ordered Sn0.5Ge0.5 (P3m1, no. 156) was studied in DFT-PBEsol (remark: doubtful), where its mean density of states in a window of roughly ±0.4 eV centred on EF equals 0.080 states/eV per atom.
GeTiO3 (R-3, no. 148) was studied in DFT (LDA), where its computed VBM–CBM gap equals 1.15 eV.
A neutral S vacancy in MnS (Cmc21) (32-atom cell) was studied in DFT-PBE, where its total magnetic moment per cell equals 0.000 μ_B and its maximum local spin moment equals 3.997 μ_B.
Within PBEsol+D3, ordered Mg0.5Cd0.5Cl2 (C2/m, no. 12) is found to have an electron effective mass m* of 0.40 mₑ.